At the r2SCAN level, H trapped at a vacancy of Si in hexagonal Pd2Si (dipalladium silicide) (space group No. 189) (energetically most favorable Si site, H adjacent to 3 Pd) shows a shortest hydrogen-palladium distance of 1.77 angstrom and a H offset from the closest perfect-lattice Si position (a vacancy) of 1.18 angstrom.

At the HSE06 on r²SCAN geometries level, an H atom (neighbours In at 1.87 Å (which has 4 O), In at 2.10 Å (4 O); nearest O at 2.67 and 2.73 Å) at an O vacancy holding one H (charge +1; as H on metal; the missing O was bonded to 2 In and 1 Ga; nearest metals In at 2.1 Å, In at 2.4 Å, Zn at 2.6 Å, Ga at 2.7 Å and Zn at 3.1 Å) in amorphous mixed oxide of indium, gallium and zinc in the atomic proportions 2:1:1 (remark: such values missed their lab check, which had only other elements; a learned potential made the glass) shows a ²H C_Q of 0.039 MHz and an asymmetry η_Q of the quadrupole coupling tensor of 0.44.

At the optB88-vdW//rev-vdW-DF2 level, the surface reaction HI(ads) → H(ads) + I(ads) on Si-terminated NbSi2(10-12) (remark: not checked against measurements) shows an energy of reaction with all species adsorbed separately of -1.74 eV.

At the scalar-relativistic Hartree-Fock level, the lithium–calcium neutral-atom pair in isolation (most stable electronic state found, E = 0 for the dissociated atoms) (remark: not checked against measurements) shows a two-body interaction energy at 1.3 Å separation of 10.28 eV, a two-body interaction energy at 1.4 Å separation of 7.819 eV, a two-body interaction energy at 1.5 Å separation of 6.135 eV, a two-body interaction energy at 1.6 Å separation of 4.940 eV, a two-body interaction energy at 1.8 Å separation of 3.355 eV and a two-body interaction energy at 2 Å separation of 2.308 eV.

At the ωB97X-D3(BJ) level, gaseous AuCl(PF3)⁻ (doublet, anion of: chloro(trifluorophosphine)gold) shows a d(Au–Cl) of 2.323 angstrom, a d(Au–P) of 2.262 angstrom and a θ_Cl-Au-P of 180 degrees.

At the r²SCAN + T-matrix and Boltzmann transport level, S replacing O (SO) in α-aluminium oxide (space group No. 167) (neutral charge state, defect density 1×10²⁰ cm⁻³) (remark: this method missed its lab check) shows an avg. phonon-defect relaxation rate 1/τ_def (f = 2 THz) of 0.30 ns⁻¹, an avg. phonon-defect relaxation rate 1/τ_def (f = 3 THz) of 1.8 ns⁻¹, an avg. phonon-defect relaxation rate 1/τ_def (f = 4 THz) of 6.9 ns⁻¹, an avg. phonon-defect relaxation rate 1/τ_def (f = 6 THz) of 120 ns⁻¹, an avg. phonon-defect relaxation rate 1/τ_def (f = 8 THz) of 150 ns⁻¹ and an avg. phonon-defect relaxation rate 1/τ_def (f = 12 THz) of 160 ns⁻¹.

At the RPBE on rescaled r²SCAN geometries level, a free-standing 0.64 nm diameter [100] nanowire of orthorhombic NiSi (nickel monosilicide) (space group No. 62) (14 atoms per unit cell, composition Ni7Si7, T = 300 K, transport along the wire axis) (remark: not checked against measurements; partly reconstructed from the ideal cut; functionals differ widely on its moments) shows a conductance in the ballistic limit of 1.72 G₀, a Sharvin conductance per unit area of 0.397 ×10¹⁵ S/m², a ballistic conductance per area normalized to the bulk value of 0.623, a bulk-normalized conductivity (CRTA, same τ as bulk) of 0.194 and a G↑/(G↑ + G↓) in the ballistic limit (↑ = majority spin) of 46 %.

At the PBEsol ΔSCF on r²SCAN+rVV10 geometries level, a C atom (in C9H17HfN2O3; bonded to 3 H and N; one of 4 alike) of the adsorbed product of the step O-Hf(C5H5)(NMe2)2* + O3 → O-Hf(NMe2)2(C5H5O3)* (earlier: HfCp(NMe2)3 binds at O-H and loses NMe2 as HNMe2) on α-cristobalite SiO2(101) surface with 4.9 single silanol groups per nm² (at a coverage of 0.61/nm²) (remark: not checked against measurements; the product may have lower forms) shows a C 1s core-level shift relative to C bonded to 3 H and one N in gas-phase CpHf(NMe2)3 of 0.27 eV.

At the r²SCAN+rVV10 level, a shorted capacitor of polar (Pca21) Hf0.5Zr0.5O2 (001) between Ti-ended TiN(111) electrodes (8 cation planes thick, ordered alloy, rock-salt TiN strained to fit the film, abrupt single-domain model, polarization counted from cubic fluorite, polarized from bottom to top, with one O vacancy in the outermost layer at the bottom interface, one per 79 Å², neutral cell, planes counted from the interface that the polarization points away from) (remark: not checked against measurements; the film became distorted at an interface) shows a change in band position relative to the Fermi level in cation plane 7 on introducing the defect of -0.01 eV and a change in band position relative to the Fermi level in cation plane 8 on introducing the defect of 0.00 eV.

According to r²SCAN-D4/SMD//B3LYP-D4, the aqueous Ge(OH)3-OGeH3 + HF + H3O⁺ reaction (Ge–O cleavage, GeO2 cluster model) (1 M pre-complexed etchant, +3 explicit H2O, associative route, alternative to the lowest route found) (remark: this method missed its lab check) has an overall free-energy barrier ΔG‡ (25 °C, largest climb from the reactants or any earlier minimum) of 32.6 kJ/mol.

According to PBEsol ΔSCF on r²SCAN+rVV10 geometries, a surface Ni atom (bonded to 6 Al and 4 Ni, and to C of the adsorbate; 0.1 Å above the adsorbate-free surface's top heavy atom; one of 2 alike) beside intact adsorbed CoCp(CO)2 on clean NiAl(110) slab (at a coverage of 1.08/nm²) (remark: its lab check passed, but had no case like this) has a binding energy of the Ni 2p3/2 photoemission line (zero at the Fermi level, calibrated using one measured line) of 853.27 eV and a Ni 2p3/2 relative binding energy (substrate line set to zero) of 0.40 eV.

According to HSE06 on r²SCAN geometries, an O atom (bonded to 3 In and 1 Zn; 3.22 Å from the defect) at an O vacancy (charge 0; the missing O was bonded to 3 In; nearest metals In at 1.7 Å, In at 1.8 Å, In at 2.2 Å, In at 3.2 Å and Ga at 3.6 Å) in amorphous mixed oxide of indium, gallium and zinc in the atomic proportions 3:1:1 (remark: such values missed their lab check; a learned potential made the glass) has a ¹⁷O C_Q of 2.26 MHz.

According to HSE06 (partly with r²SCAN force constants) + T-matrix and Boltzmann transport, Na on Zn's site in ZnInGaO4 (space group R3m) (ordered model, charge -1, no free-carrier scattering, 1e20 defects/cm³, averaged over directions) (remark: the same calculation in r2SCAN missed its lab check on dopants that give free carriers; the change in the bonds probably reaches beyond the atoms calculated; the real, disordered material conducts heat much less well) has a lattice thermal conductivity at room temperature with defect scattering from the mass difference only of 24.2 W/(m·K).

At the harmonic transition-state theory on RPBE//rev-vdW-DF2 level, the reaction CCHCH(C)O* → CCHCHO* + C* on Ru(0001) shows a base-10 logarithm of the forward reaction rate constant in s⁻¹ at 200 °C of 7.0, a base-10 logarithm of the forward reaction rate constant in s⁻¹ at 300 °C of 8.2, a base-10 logarithm of the forward reaction rate constant in s⁻¹ at 400 °C of 9.0 and a log10 of the reverse reaction rate per site in s⁻¹ at unit coverages and 300 °C of -0.7.

At the r²SCAN+rVV10 level, a free-standing (100) slab of antipolar orthorhombic (Pbca) Hf0.5Zr0.5O2 with 3 cation layers (Miller indices referred to a 10.0 × 5.2 × 5.1 Å cell, alternating Hf and Zr planes, clean surface) (remark: not checked against measurements; it may have no barrier to the lower form; only metastable) shows a separation of cation layers 1 and 2 (layer 1 at the face with the higher vacuum level) of 2.672 angstrom and a separation of cation layers 2 and 3 (layer 1 at the face with the higher vacuum level) of 2.300 angstrom.

At the rev-vdW-DF2 level, C2H4 on Rh(211) shows a minimum adsorbate–surface C–Rh distance of 2.11 angstrom, a longest C–H bond in the adsorbed species of 1.13 angstrom and an intra-adsorbate C–C bond length of 1.43 angstrom.

At the r²SCAN on HSE06 geometries level, a vacancy–H defect pair (V(B)–H(i)) in h-boron nitride (space group No. 194) (at the measured lattice, charge 0, spin 1, about C2v symmetry) shows a total boron spin population of 0.03 electrons, a total hydrogen spin population of 0.08 electrons and a total nitrogen spin population of 1.89 electrons.

According to scalar-relativistic r²SCAN, the chlorine–molybdenum neutral-atom pair in isolation (lowest electronic state found, interaction energy divided by the bare nuclear Coulomb repulsion) (remark: not checked against measurements) has a screening function of the repulsive pair potential at 1.2 Å of 0.00558, a screening function of the repulsive pair potential at 1.3 Å of 0.00383, a screening function of the repulsive pair potential at 1.4 Å of 0.00257, a screening function of the repulsive pair potential at 1.5 Å of 0.00161, a screening function of the repulsive pair potential at 1.6 Å of 0.000877 and a screening function of the repulsive pair potential at 1.8 Å of -7.83e-05.

At the r²SCAN+rVV10 level, oxygen-deficient m-Hf0.75Zr0.25O2, S.G. P21/c, 4.69% of the oxygen sublattice vacant without charge compensation (stress-free, Hf24Zr8O61 SQS supercell, one configuration) shows a density (ρ) of 9.086 g/cm3 and an effective polar phonon frequency of 354 cm^-1.

At the r2SCAN level, Ag replacing Hf (AgHf) in ferroelectric orthorhombic hafnium dioxide shows a net atomic charge of Ag from Bader analysis, defect charge state +1 of 1.45 e, a net atomic charge of Ag from Bader analysis, defect charge state 0 of 1.34 e, a net atomic charge of Ag from Bader analysis, defect charge state -2 of 1.05 e and a net atomic charge of Ag from Bader analysis, defect charge state -3 of 0.69 e.

According to transition-state theory on r²SCAN+rVV10, the reaction HfCp2Me2 → Hf(C5H5)2Me* + Me* (HfCp2Me2 = bis(cyclopentadienyl)dimethylhafnium) at a full inhibitor layer of aniline (bound by aniline → C6H6N* + ½ H2; 2.0 per nm²) on W (110), bare (surface cell area 1.48 nm², p = 10 Pa) (remark: not checked against measurements; from a constrained structure, not a true saddle; the product can fall back, so it assumes a further step that takes 1 s; with estimated vibrations) has a log₁₀ of the net reaction rate per surface site (s⁻¹) at 150 °C, side reactions ignored of -14.2, a log₁₀ of the net reaction rate per surface site (s⁻¹) at 250 °C, side reactions ignored of -14.6 and a log₁₀ of the net reaction rate per surface site (s⁻¹) at 350 °C, side reactions ignored of -14.9.

According to r²SCAN-D4//ωB97X-D3(BJ), dissociative ionization of gas-phase GeHCl by electron impact to give GeCl⁺ + H + 2e⁻ (remark: not checked against measurements) has a thermodynamic threshold energy at 0 K of 10.19 eV.

At the HSE06 level, amorphous gallium zinc oxide (1:1 Ga:Zn) with one O replaced by N (O site, d(Ga–O) = 1.84, 1.89 Å and d(Zn–O) = 1.91 Å in the defect-free cell) (remark: a learned potential made the glass; not checked against measurements, and a related check on crystals missed; the RPA puts such levels lower in energy; one site in one model) shows a (+/-) transition level below the conduction band of 1.33 eV.

According to B3LYP-D4/C-PCM, hydrolysis of the Si–N bond in the silicon nitride cluster model Si(NH2)2(OH)-N(SiH3)2 by water in aqueous solution (+3 explicit H2O, pure H2O, associative) (remark: this method missed its lab check; probably overstates the barrier, as another protonated group would leave first; ωB97M-V's Si-N barriers are far below those from measured etch rates) has a free energy difference at 25 °C between the two points that fix the ωB97M-V barrier (upper minus lower) of 77.1 kJ/mol.